Within r2SCAN+U, Co3F12Li2 (P1) (remark: the magnetic order is undecided) is found to have a highest magnetic moment on any atom of 3.09 μ_B, a μ0M of 0.07 T and a magnetic energy difference ΔE = E_other − EFM (lowest-energy other order) of -40 meV per magnetic atom.
Within r2SCAN+rVV10, Cl6Cr2NaTl (R3) is found to have a highest magnetic moment on any atom of 3.52 μ_B, a μ0M of 0.41 T, an absolute spin polarisation at the Fermi level of 100 % and a magnetic energy difference ΔE = E_other − EFM (lowest-energy other order) of 45.8 meV per magnetic atom.
Within r2SCAN+rVV10, CrTaF7 (Imma) is found to have a highest magnetic moment on any atom of 3.03 μ_B, a μ0M of 0.00 T and a magnetic energy difference ΔE = E_other − EFM (lowest-energy other order) of -5 meV per magnetic atom.
O4RbRh2 (P2/m) was studied in DFT (r2SCAN) (remark: the magnetic order is undecided), where its highest magnetic moment on any atom equals 0.19 μ_B, its μ0M equals 0.00 T, its absolute spin polarisation at the Fermi level equals 0.0 % and its magnetic energy difference ΔE = E_other − EFM (lowest-energy other order) equals -1 meV per magnetic atom.
Within r2SCAN+U, CeCs2I6Na (Fm-3m) (remark: the magnetic order is undecided) is found to have a highest magnetic moment on any atom of 1.02 μ_B, a μ0M of 0.02 T and a magnetic energy difference ΔE = E_other − EFM (lowest-energy other order) of 0.0 meV per magnetic atom.
Within DFT (PBEsol), K2NbP2 (Ibam) (remark: the magnetic order is undecided) is found to have a highest magnetic moment on any atom of 0.50 μ_B, a μ0M of 0.00 T, an absolute spin polarisation at the Fermi level of 0.0 % and a magnetic energy difference ΔE = E_other − EFM (lowest-energy other order) of -2 meV per magnetic atom.
Within DFT (r2SCAN), Cr4Cs3O12 (R3) (remark: the magnetic order is undecided) is found to have a highest magnetic moment on any atom of 2.28 μ_B and a μ0M of 0.09 T.
Within DFT (r2SCAN), Ag5Al2Fe3O10 (Pm) is found to have a highest magnetic moment on any atom of 3.55 μ_B, a μ0M of 0.00 T and a magnetic energy difference ΔE = E_other − EFM (lowest-energy other order) of -316 meV per magnetic atom.
CNV2 (R-3m) was studied in DFT (r2SCAN), where its highest magnetic moment on any atom equals 0.43 μ_B, its μ0M equals 0.00 T, its absolute spin polarisation at the Fermi level equals 0.0 % and its magnetic energy difference ΔE = E_other − EFM (lowest-energy other order) equals -4 meV per magnetic atom.
Within r2SCAN+U, Na3FeF6 (Fm-3m) is found to have a highest magnetic moment on any atom of 4.08 μ_B, a μ0M of 0.00 T and a magnetic energy difference ΔE = E_other − EFM (lowest-energy other order) of -1 meV per magnetic atom.
TlFeO2 (R-3c) was studied in r2SCAN+U, where its highest magnetic moment on any atom equals 3.67 μ_B, its μ0M equals 0.00 T and its magnetic energy difference ΔE = E_other − EFM (lowest-energy other order) equals -311 meV per magnetic atom.
K2LiRh (Fm-3m) was studied in DFT (r2SCAN) (remark: the magnetic order is undecided), where its highest magnetic moment on any atom equals 0.19 μ_B, its μ0M equals 0.00 T, its absolute spin polarisation at the Fermi level equals 83 % and its magnetic energy difference ΔE = E_other − EFM (lowest-energy other order) equals -0.1 meV per magnetic atom.